Simulation summary

compound & symmetry & system & functional & remark & result \\
\hline
Pd2In3 & P-3m1 & +1.2% biaxial strain in the (0001) plane & r²SCAN & doubtful & strain energy per atom 3.203 meV/atom \\
Al2TaNbO8 & Cm & -3% biaxial strain in the (100) plane & r²SCAN & - & a-axis lattice constant 12.40 Å; length of lattice vector b 3.659 Å; cell length c 6.277 Å; crystal density 5.541 g/cm^3; ⟨d$_{NN}$⟩ 1.839 Å; d$_{min}$(Nb–first shell) 1.781 Å \\
Ag$_{3}$Ti$_{2}$ & No. 129 & - & revTPSS & doubtful: it includes the strain energy of another functional's geometry & relative energy vs. the I4/mmm polymorph -82.00 meV/atom \\
SnIn$_{6}$Sr$_{2}$ & No. 164 & - & MACE-MPA-0 (machine-learned potential) & - & ΔH$_{f}$ -0.3 eV/atom \\
AlZnTi & No. 194 & - & MACE-MPA-0 (machine-learned potential) & - & cell volume per atom 15 A^3/atom \\
MoSr$_{3}$O$_{6}$ & No. 12 & - & PET-MAD-S 1.6 (machine-learned potential) & - & cell volume per atom 15 A^3/atom \\
Sn$_{4}$AuAgLa$_{2}$ & No. 38 & constrained to the La$_{2}$AgAuGa$_{4}$ lattice & r²SCAN+rVV10+SOC & - & near-Fermi-level density of states (DOS, window half-width ≈ 0.2 eV) 0.408 states/eV per atom \\
Cu$_{2}$MnSc$_{8}$ & No. 12 & - & PBEsol & - & near-Fermi-level density of states (DOS, window half-width ≈ 0.4 eV) 1.074 states/eV per atom \\
Pt$_{2}$Mg & No. 62 & - & HSE06 & - & B$_{0}$ 173 GPa \\
Ga$_{2}$AlN$_{3}$ & No. 36 & ε = -4.5% along [001], all other strain components zero & PET-OMAD-S (machine-learned potential) & - & strain energy per atom 26.57 meV/atom; stress along the uniaxial loading direction (positive for tension) -17.17 GPa \\
GeH$_{3}$Cl & No. 36 & at 1 gigapascals & r²SCAN+D3(BJ) & - & cell volume per atom 14 A^3/atom \\
Pb2GaNbO6 & Fm-3m & - & RPA@r²SCAN & - & ΔH$_{f}$ -2.0 eV/atom \\
AgYSi & No. 189 & - & SCAN & doubtful: it includes the strain energy of another functional's geometry & ΔH$_{f}$ -0.7 eV/atom \\
In$_{4}$AsPSb$_{2}$ & No. 82 & [001], [110] shear strain component = +1.5% & PBEsol & - & strain energy per atom 0.666 meV/atom; shearing stress (τ) 0.473 GPa \\
Sn$_{3}$TaS$_{4}$Te$_{4}$ & No. 6 & constrained to the TaMo$_{3}$S$_{4}$Te$_{4}$ lattice & rev-vdW-DF2 & - & near-Fermi-level density of states (DOS, window half-width ≈ 0.4 eV) 0.482 states/eV per atom \\
AgCuCo & No. 107 & at 8 gigapascals & r²SCAN+rVV10 & - & cell volume per atom 13 A^3/atom \\
Pu2Pd2In & P4/mbm & - & r²SCAN & not the ground state & cell volume per atom 23 A^3/atom \\
Be2CuScTe4 & Ama2 & - & HSE06 & - & ΔE relative to the I$\bar{4}$2m configuration 8.978 meV/atom \\
BiPtMgLi & No. 216 & constrained to the LiMgPtSb lattice & rMS-RPBEl & - & calculated energy band gap 0.0 eV \\
Cs$_{2}$HAuBr$_{6}$ & No. 139 & constrained to the Cs$_{2}$HAuI$_{6}$ lattice & HSE12 & - & calculated smallest valence-to-conduction band gap at the same k-point 2.543 eV \\
Hf$_{2}$ScN$_{3}$ & No. 164 & - & r²SCAN+SOC & - & cell volume per atom 11 A^3/atom \\
GaInAs$_{2}$ & No. 115 & constrained to the InGaSb$_{2}$ lattice & PBEsol & - & B$_{0}$ 17 GPa \\
γ-nitrogen (N) & - & - & rev-vdW-DF2 & doubtful & hole effective mass m$_{h}$* harmonically averaged over directions 5.039 m₀ \\
VTiSi4 & F222 & +3% biaxial strain in the (001) plane, other dimensions held & r²SCAN & - & near-Fermi-level density of states (DOS, window half-width ≈ 0.2 eV) 0.331 states/eV per atom; strain energy per atom 25.85 meV/atom; average in-plane normal stress (+ tensile, − compressive) 9.655 GPa \\
Zn$_{6}$MgS$_{7}$ & No. 160 & - & r²SCAN & - & ΔH$_{f}$ -1.1 eV/atom \\
OsCrKO$_{6}$ & No. 149 & - & PET-OMat-S (machine-learned potential) & - & softest optical mode frequency at q = 0 (negative if unstable) 91.32 cm^-1 \\
Ag3BiSe4 & P-43m & - & LDA & - & near-Fermi-level density of states (DOS, window half-width ≈ 0.2 eV) 0.553 states/eV per atom \\
LiSr2AgO4 & P4/mmm & - & evGW@r²SCAN & - & calculated smallest valence-to-conduction band gap at the same k-point 3.312 eV \\
Sr$_{4}$As$_{2}$O & No. 107 & - & WC & - & calculated smallest valence-to-conduction band gap at the same k-point 1.179 eV \\
MnPd6In & P4/mmm & - & PBEsol & - & near-Fermi-level density of states (DOS, window half-width ≈ 0.2 eV) 0.865 states/eV per atom; electron spin polarization in an energy window around E$_{F}$ 1.28 %; highest spin magnetic moment among all atomic sites 3.722 μ_B; MAE per atom (> 0 for easy axis) 0.001 meV/atom; uniaxial magnetocrystalline anisotropy constant K$_{u}$ (positive for easy axis) 0.014 MJ/m³; m$_{L}$ (most magnetic element) 0.013 μ_B \\
Ba2GaNbO6 & P4/mmm & -2.4% uniaxial strain along [100], other dimensions held & PBEsol & doubtful & hole effective mass m$_{h}$* harmonically averaged over directions 1.437 m₀ \\
Al$_{7}$Lu$_{3}$ & No. 65 & - & HSE06 & - & calculated energy band gap 0.0 eV \\